compound; system; theory; remark; per-cell infrared absorption intensity summed over x and y in the surface plane [km/mol]
alpha-cristobalite SiO2 (101) surface carrying 4.9 × 10¹⁴ single silanols/cm²; band of the O-H stretch of OH bonded to Si (2 modes per cell) at the reacting site before the step O-H* + RuCp2 → O-Ru(C5H5)* + CpH, 1.6 nm² surface cell; DFT (PBEsol); "not checked against measurements; rough, from few k-points"; 790